DFT results

compound & space group & functional & result \\
\hline
Te₄TiZn₂ & No. 123 & r²SCAN+rVV10 & calculated density 6.27 g/cm3; decomposition energy (negative if stable) 344 meV/atom; atomization energy per atom 2.93 eV atom⁻¹; density of states at the Fermi energy 0.48 per eV per atom \\
HfO₆Pd₂ & No. 31 & DFT (r2SCAN) & calculated density 7.72 g/cm3; decomposition energy (negative if stable) 31 meV/atom; atomization energy per atom 5.05 eV atom⁻¹ \\